Calculated properties

[PBEsol on HSE06 geometries] hexagonal gallium nitride, arsenic on the nitrogen site adjacent to manganese on the gallium site, charge 0, spin 2, about C3v symmetry, nucleus: Ga with 4 N at 1.92 to 1.96 Å, 3.26 Å from the atom with the most spin, mean of 6 alike (remark: the isotropic part lacks core polarization): A_iso(⁶⁹Ga) = 23.1 MHz, anisotropic part (A∥ − a_iso)/2 of the ⁶⁹Ga hyperfine interaction = 1.15 MHz